Simulation summary

HISS predicts that an O vacancy near the interface of amorphous SiO2 on β-Ga2O3(-201) (5.8 Å into the amorphous SiO2 from interface 2, at a site bonded to 2 Si) (remark: one site in one model; a metastable level in HSE06; not converged with the cell's size; the same calculation in HSE06 missed its lab check) has an ε(+2/+1) above the β-Ga<sub>2</sub>O<sub>3</sub> valence band maximum of 4.23 eV and an ε(+1/0) above the β-Ga<sub>2</sub>O<sub>3</sub> valence band maximum of 2.73 eV.